DFT results

With r2SCAN+SOC, we obtain for the (001) surface of Y2Al3Si2 (C2/m) (12.9 Å film) an electronic DOS in a window of about ±0.2 eV centered on the Fermi energy of 0.379 states/eV per atom. Calculations on a (001) slab of palladium copper germanide Pd₈CuGe₂ (Immm, No. 71) (11.5 Å thick layer) with PBEsol yield an electronic DOS in a window of about ±0.2 eV centered on the Fermi energy of 0.569 states/eV per atom. Calculations on FeCoGa intermetallic (I4mm, No. 107) with PBEsol yield an electronic DOS in a window of about ±0.2 eV centered on the Fermi energy of 0.716 states/eV per atom, an average vF of 3.321 10⁵ m/s, a spin polarization near EF of -40.03 %, a VRH shear modulus G of 60.75 GPa, a Young's modulus (Voigt–Reuss–Hill average) of 162.9 GPa and an elastic stiffness coefficient c11 of 193.3 GPa. With LDA, we obtain for the (101) surface of Hf5Ru4Co (P4/mmm) (12.5 Å film) an electronic DOS in a window of about ±0.2 eV centered on the Fermi energy of 0.565 states/eV per atom. With rVV10, we obtain for a sheet of niobium titanium selenide Nb₂TiSe₆ (C2/m, No. 12) (1L) an electronic DOS in a window of about ±0.2 eV centered on the Fermi energy of 0.665 states/eV per atom. Calculations on the (010) surface of AuCu4 (Immm) (7.1 Å film) with r2SCAN yield an electronic DOS in a window of about ±0.2 eV centered on the Fermi energy of 0.297 states/eV per atom. Calculations on the (100) surface of YZrGe (P4/nmm) (16.5 Å film) with r2SCAN+SOC yield an electronic DOS in a window of about ±0.2 eV centered on the Fermi energy of 0.905 states/eV per atom. With PBEsol, we obtain for a (110) slab of PtNi₄Cu₄ intermetallic (I4/mmm, No. 139) (10.7 Å thick layer) an electronic DOS in a window of about ±0.2 eV centered on the Fermi energy of 1.418 states/eV per atom. Calculations on the (110) surface of Co4PtNi (Pmm2) (6.2 Å film) with r2SCAN yield an electronic DOS in a window of about ±0.2 eV centered on the Fermi energy of 0.913 states/eV per atom, a spin polarization near EF of -63.16 % and a maximum spin magnetic moment on a single atom of 2.094 μB. With PBEsol, we obtain for a (100) slab of PdGaAl intermetallic (I4mm, No. 107) (6.7 Å thick layer) an electronic DOS in a window of about ±0.2 eV centered on the Fermi energy of 0.395 states/eV per atom. Calculations on a (101̄0) slab of MgYAl intermetallic (P6̄2m, No. 189) (6.3 Å thick layer) with HSE12s yield an electronic DOS in a window of about ±0.2 eV centered on the Fermi energy of 0.843 states/eV per atom. Calculations on Ti₄NbCo₅ intermetallic (P4/mmm, No. 123) with r2SCAN yield an electronic DOS in a window of about ±0.2 eV centered on the Fermi energy of 0.578 states/eV per atom, a spin polarization near EF of 63.42 % and a maximum spin magnetic moment on a single atom of 1.561 μB. With HSE06, we obtain for the (11-20) surface of YGaGe (P3m1) (8.2 Å film) an electronic DOS in a window of about ±0.2 eV centered on the Fermi energy of 0.353 states/eV per atom. Calculations on a (10-10) film of Y₃NiIn₅ intermetallic (film thickness ~13 Å, plane indexed on the ordered lattice, Ga replacing the outermost In atoms) with HSE06 yield an electronic DOS in a window of about ±0.2 eV centered on the Fermi energy of 0.385 states/eV per atom. Calculations on a (100) slab of SrRh₂Zn₂ intermetallic (I4/mmm, No. 139) (6.4 Å thick layer) with r2SCAN yield an electronic DOS in a window of about ±0.2 eV centered on the Fermi energy of 0.816 states/eV per atom. With r2SCAN, we obtain for a (010) slab of FeZn₂ intermetallic (Cmcm, No. 63) (13.9 Å thick layer) an electronic DOS in a window of about ±0.2 eV centered on the Fermi energy of 0.407 states/eV per atom, a spin polarization near EF of -19.87 % and a maximum spin magnetic moment on a single atom of 2.783 μB. With LDA, we obtain for IrNiCu₄ intermetallic (P4/mmm, No. 123) an electronic DOS in a window of about ±0.2 eV centered on the Fermi energy of 0.788 states/eV per atom. Calculations on a (101̄0) slab of MgZrAl intermetallic (P6̄2m, No. 189) (20.4 Å thick layer) with WC yield an electronic DOS in a window of about ±0.2 eV centered on the Fermi energy of 0.720 states/eV per atom. Calculations on a (100) film of Pt₃Ni intermetallic (about 8 Å thick, with cobalt in place of the outermost nickel) with WC yield an electronic DOS in a window of about ±0.2 eV centered on the Fermi energy of 1.571 states/eV per atom, a spin polarization near EF of -28.64 % and a maximum spin magnetic moment on a single atom of 2.051 μB. Calculations on Y4RuCu2Zn (R-3m) with vdW-DF2 yield an electronic DOS in a window of about ±0.2 eV centered on the Fermi energy of 0.692 states/eV per atom. With LDA, we obtain for Ti₃Fe₂Ga intermetallic (P4/mmm, No. 123) an electronic DOS in a window of about ±0.2 eV centered on the Fermi energy of 0.736 states/eV per atom. Calculations on a (001) film of CuSn2 (about 12 Å thick, with Al for the outermost Sn) with LDA (remark: doubtful) yield an electronic DOS in a window of about ±0.2 eV centered on the Fermi energy of 0.493 states/eV per atom. With HSE06, we obtain for the (0001) surface of IrAl3 (P63/mmc) (3.9 Å film) an electronic DOS in a window of about ±0.2 eV centered on the Fermi energy of 1.312 states/eV per atom. Calculations on a (100) slab of barium calcium antimonide BaCaSb (P4/nmm, No. 129) (7.4 Å thick layer) with PBEsol yield an electronic DOS in a window of about ±0.2 eV centered on the Fermi energy of 1.230 states/eV per atom. Calculations on Au2AgIn2 (Pmmn) with PBEsol yield an electronic DOS in a window of about ±0.2 eV centered on the Fermi energy of 0.330 states/eV per atom. Calculations on a (110) slab of zirconium zinc oxide Zr₃ZnO (Cmcm, No. 63) (12.9 Å thick layer) with HSE03 yield an electronic DOS in a window of about ±0.2 eV centered on the Fermi energy of 0.641 states/eV per atom. Calculations on a (0001) slab of scandium aluminum silicide ScAl₂Si₂ (P3̄m1, No. 164) (6.2 Å thick layer) with PBEsol yield an electronic DOS in a window of about ±0.2 eV centered on the Fermi energy of 0.533 states/eV per atom. Calculations on a (010) slab of Fe₄Co intermetallic (Fmmm, No. 69) (7.9 Å thick layer) with optB88-vdW yield an electronic DOS in a window of about ±0.2 eV centered on the Fermi energy of 1.058 states/eV per atom, a spin polarization near EF of -18.29 % and a maximum spin magnetic moment on a single atom of 2.707 μB. With r2SCAN, we obtain for a (110) slab of Nb₃Cu₂ intermetallic (I4/mmm, No. 139) (6.9 Å thick layer) an electronic DOS in a window of about ±0.2 eV centered on the Fermi energy of 0.842 states/eV per atom. Calculations on a (112̄0) slab of YNi₂Cu intermetallic (R3̄m, No. 166) (6.1 Å thick layer) with SOGGA yield an electronic DOS in a window of about ±0.2 eV centered on the Fermi energy of 0.819 states/eV per atom. Calculations on the Cl₂F₄Rb₂W (010) surface (C2/m, No. 12) (12.3 Å thick layer) with r2SCAN yield an electronic DOS in a window of about ±0.2 eV centered on the Fermi energy of 1.011 states/eV per atom. Calculations on a (010) film of CrIrNi intermetallic (film thickness ~8 Å, plane indexed on the ordered lattice, W replacing the outermost Cr atoms) with PBEsol yield an electronic DOS in a window of about ±0.2 eV centered on the Fermi energy of 0.759 states/eV per atom.